Calculated properties

Compound, Space group, Method, Minimum nearest-neighbour distance for In [angstrom]
InAlSb2, Cm, PBEsol, 2.789